Computed values

We ran DFT (LDA) on cubic Pt4S3Se [Pm-3m] (remark: doubtful: it includes the strain energy of another functional's geometry) and found that its alloy formation enthalpy from the Fm-3m parent compounds PtS and PtSe is 29.33 meV/atom.

We ran LAK on rhombohedral MgSc4Se8Y [R3m] and found that its density of states within about 0.4 eV of the Fermi energy is 0.553 states/eV per atom.

When the orthorhombic Ca2IrSr (001) surface [Cmcm] (slab thickness = 9.2 Å) is calculated with DFT (LDA), the E_surf is 0.79 J/m^2.

When the (110) surface of LaTaN2O [Pmc21] (9.9 Å film) is calculated with rev-vdW-DF2, the ionisation energy is 5.77 eV.

We ran DFT-PBEsol on Ba6Sr2Pd [Fm-3m] and found that its ΔHf is -0.14 eV per atom.

We ran SCAN+rVV10 on triclinic Cs3PSe7Sn [P-1] and found that its calculated largest energy gap near the Fermi level is 1.755 eV and its calculated E_LUMO − E_HOMO is 1.755 eV. In the lab, it shows a band gap of 2.09 eV (triclinic).

We ran HISS on the tetragonal MoTa6W (100) surface [I4/mmm] (slab thickness = 11.4 Å) (remark: doubtful: it includes the strain energy of another functional's geometry) and found that its E_surf is 2.96 J/m^2.

When O at the P position (site 4 of 4) in orthorhombic As3Nb8P5 [Amm2] (substitution level 1/10) is calculated with DFT-HSE06 (remark: doubtful: it includes the strain energy of another functional's geometry), the substitutional energy is 0.24 eV.

When the monoclinic KRbS4Sb2 (100) surface [C2] (slab thickness = 11.4 Å) is calculated with MACE-MPA-0 (machine-learned potential), the E_surf is 0.23 J/m^2.

When the tetragonal La4Se5Y (001) surface [I4/m] (slab thickness = 6.0 Å) is calculated with r2SCAN+SOC (remark: doubtful: it includes the strain energy of another functional's geometry), the E_surf is 0.49 J/m^2.

We ran N12-SX on trigonal Bi2CsNa5 [P3m1] (remark: doubtful: the run may have ended in a false, metastable or unconverged electronic or spin state) and found that its calculated smallest valence-to-conduction band gap at the same k-point is 0.189 eV.

We ran DFT-HSE06 on a (100) film of GaNi4Pt4 (approximately 8 Å thick, indexed in the ordered unit cell, with Fe on the outermost Ni sites) and found that its density of states within about 0.2 eV of the Fermi energy is 0.343 states/eV per atom, its spin polarisation in the vicinity of the Fermi level is 3.81 % and its largest atomic spin magnetic moment is 3.488 μB.